DFT results

monoclinic NiRh<sub>6</sub>W (C2/m)
functional: r2SCAN meta-GGA
mean spins with what they induce (Ni): 0.76 μB

tetragonal Au<sub>3</sub>Ge<sub>4</sub>La<sub>2</sub>Ti (P-4m2)
functional: r2SCAN meta-GGA
mean spins with what they induce (Ti): 1.12 μB

KLiRhF6 (P312)
functional: r2SCAN meta-GGA
mean spins with what they induce (Rh): 1 μB

trigonal F<sub>6</sub>MgTc (P-31c)
functional: r2SCAN meta-GGA
mean spins with what they induce (Tc): 3 μB

monoclinic MnO<sub>7</sub>P<sub>2</sub>V (C2)
functional: r2SCAN+U
mean spins with what they induce (Mn): 5 μB
mean spins with what they induce (V): 3 μB

CuMnFe4O8 (F-43m)
functional: r2SCAN meta-GGA
mean spins with what they induce (Mn): 4.68 μB
mean spins with what they induce (Fe): 4.66 μB

tetragonal Br<sub>4</sub>GdLa<sub>3</sub>O<sub>4</sub> (P4mm)
functional: r2SCAN meta-GGA
mean spins with what they induce (Gd): 7 μB

Fe2ErSi2 (I4/mmm)
functional: r2SCAN meta-GGA
mean spins with what they induce (Fe): 2.49 μB